H-Si(110) with one Si-H bond on each topmost Si atom, recoil ejection of SiH from the surface, kick 50° from the outward normal at a random open azimuth to the group SiH as a whole, which has 3 Si-Si bonds to the surface and whose Si lies 1.22 Å below the highest atom, 1.25 nm² cell at 0 K, one trajectory after a recoil of 12.64 eV; r²SCAN molecular dynamics; attractive force drawing SiH back to the surface after 91.21 fs 1.01 eV/Å; attractive force drawing SiH back to the surface after 120.83 fs 0.25 eV/Å; attractive force drawing SiH back to the surface after 155.54 fs 0.02 eV/Å
dimerized Si₀.₅Ge₀.₅(100) (2×1) with one H adsorbed on every dimer atom, recoil ejection of SiH from the surface, kick 25° from the outward normal at a random open azimuth to the group SiH as a whole, which has 3 Si-Ge bonds to the surface and whose Si lies 1.47 Å below the highest atom, 1.22 nm² cell at 0 K, one trajectory after a recoil of 8.095 eV; r²SCAN molecular dynamics; attractive force drawing SiH back to the surface after 8.74 fs 3.41 eV/Å; attractive force drawing SiH back to the surface after 16.92 fs 4.24 eV/Å; attractive force drawing SiH back to the surface after 29.1 fs 2.40 eV/Å; attractive force drawing SiH back to the surface after 45.59 fs 1.45 eV/Å; attractive force drawing SiH back to the surface after 68.07 fs 0.63 eV/Å; attractive force drawing SiH back to the surface after 100.56 fs 0.17 eV/Å